DFT results

The (310) facet of Cd₂Ge₂AsP₃ (C2) was studied in r2SCAN (remark: may be polar), where its surface energy γ equals 0.77 J/m2.

Within r2SCAN+rVV10, the (011̄8) facet of AlZnSbTe (R3m) is found to have a surface energy γ of 0.61 J/m2.